Q: What does r²SCAN give for NaLi2NbSi4O12 (C2)?
A: The share of the equilibrium shape on its main form of face is 84 %.

Task: estimate the r²SCAN result for TlSi24As8 (#164).
Answer: share of the equilibrium shape on its main form of face 85 %, flatness of the equilibrium shape 10.20 and elongation of the equilibrium shape 1

Task: estimate the r2SCAN+rVV10 result for gadolinia (#186).
Answer: share of the equilibrium shape on its main form of face 53 %, elongation of the equilibrium shape 1 and formation energy of a 5 nm particle -3.562 eV per atom

Q: What does r²SCAN give for Pt9Co2 (#12) (remark: 76% if the elements aren't told apart)?
A: The share of the equilibrium shape on its main form of face is 39 %.